Computed values

crystal; case; functional; remark; result
HfCp2Me2 adsorbed on Si(100)-(2×1), with one H on each dimer atom; coverage 0.85 × 10¹⁴ cm⁻², molecular state; r2SCAN+rVV10; -; "net Bader charge on the adsorbate -0.01 e; vacuum level shift on adsorption -0.13 eV"
CH3CHCH3 adsorbed on Si-terminated NiSi2(111); -; rev-vdW-DF2; -; "net Bader charge on the adsorbate -0.58 e; work function change on adsorption (one adsorbate per 1.15 nm²) -0.27 eV; highest harmonic wavenumber of the adsorbate 2989 cm-1"
Mo(N(CH3)2)4 adsorbed on Mo(110) precovered with 1.7 N(CH3)2 per nm²; simulation cell of 1.75 nm² in the surface plane; rev-vdW-DF2; -; "net Bader charge on the adsorbate -1.02 e; work function change on adsorption -0.66 eV; highest harmonic wavenumber of the adsorbate 3098 cm-1"
H2S on GaN(0001) carrying F at a 3:4 ratio to the top Ga atoms; coverage 0.95 × 10¹⁴ cm⁻², molecular state; r2SCAN+rVV10; "the slab has an unscreened polarization field; a bond of the surface opens"; "net Bader charge on the adsorbate 0.28 e; vacuum level shift on adsorption -0.23 eV"